Calculated properties

1. C18H12ClCu2N4O2 (space group Ama2): r2SCAN+rVV10 shifted to the HSE06 gap refractive index at 589 nm (along a) 2.12, refractive index at 589 nm (along b) 1.69, refractive index at 589 nm (along c) 2.17